Calculated properties

compound  space group  theory  E(VB) − E(VB−1) [eV]
Ca2CdO3  Immm  r²SCAN  0.21
Fr(NH3)2NH2  C2221  r2SCAN+rVV10  0.00
C20H10F2N2O2  P-1  r2SCAN+rVV10  0.73
Ca6S8Zr  Fm-3m  r²SCAN  0.00